Zn-for-Ti substitution at one site 4.2 Å below the TiN(100) surface; rev-vdW-DF2; height of Zn above the clean surface's top atoms: -4.28 Å; displacement of Zn from the lattice site: 0.03 Å; distance from Zn to the nearest N: 2.13 Å; Bader charge of Zn: 1.13 e; largest displacement of a host atom: 0.07 Å
Si/Ti-terminated C54-TiSi2(131) with one Ti atom at 0.6 Å depth replaced by Zn, a < b < c setting; rev-vdW-DF2; height of Zn above the clean surface's top atoms: -0.63 Å; displacement of Zn from the lattice site: 0.29 Å; distance from Zn to the nearest Si: 2.55 Å; distance from Zn to the nearest Ti: 2.93 Å; Bader charge of Zn: 0.13 e; largest displacement of a host atom: 0.35 Å
one zinc atom incorporated on the titanium sublattice of Ti5Si3 at 0.2 Å below the Si/Ti-terminated (0001) face; rev-vdW-DF2; height of Zn above the clean surface's top atoms: -0.33 Å; displacement of Zn from the lattice site: 0.30 Å; distance from Zn to the nearest Si: 2.58 Å; distance from Zn to the nearest Ti: 2.90 Å; Bader charge of Zn: -0.19 e; largest displacement of a host atom: 0.11 Å